| crystal | symmetry | case | theory | theoretical band gap [eV] |
|---|---|---|---|---|
| MgRuNiGa | F-43m | (110) surface, 6.3 Å film | HISS | 0.00 |